Computed values

Task: estimate the MACE-MPA-0 (machine-learned potential) result for La2Hf2O5Se2 in I4/mmm.
Answer: cell volume per atom 18.9 Å³/atom

Q: What does PBEsol give for rhombohedral PtCu6 in R-3, #148?
A: The cell volume per atom is 11.9 Å³/atom.